We ran DFT (PBEsol) on AlN in the flat-layer P6_3/mmc-type hexagonal structure (planarity imposed), with Mg on 16.7% and Ti on 16.7% of cation sites (wz (0001) in-plane lattice, ε∥ = +1%, 1 SQS, Al32Mg8Ti8N48) (remark: not checked against measurements) and found that its energy relative to the wurtzite film is 154.7 meV per formula unit.
We ran DFT-LDA on layered hexagonal (held flat) AlN with Ca on 8.33% of the cation sites and Zr on 8.33% of the cation sites (clamped to the wurtzite phase's (0001) plane at 0% biaxial strain, one quasi-random Al40Ca4Zr4N48 cell) (remark: not checked against measurements) and found that its energy relative to the wurtzite film is 323.0 meV per formula unit.
We ran DFT-LDA on AlN in the flat-layer P6_3/mmc-type hexagonal structure (planarity imposed), with Zn on 16.7% and Ti on 16.7% of cation sites (wz (0001) in-plane lattice, ε∥ = -2%, 1 SQS, Al32Zn8Ti8N48) (remark: not checked against measurements) and found that its energy relative to the wurtzite film is 453.7 meV per formula unit.
We ran DFT-LDA on layered hexagonal phase of GaN with an indium cation fraction of 8.33%, constrained to stay flat (wz (0001) in-plane lattice, ε∥ = +3%, 1 SQS, Ga44In4N48) (remark: not checked against measurements) and found that its energy relative to the wurtzite film is 425.0 meV per formula unit.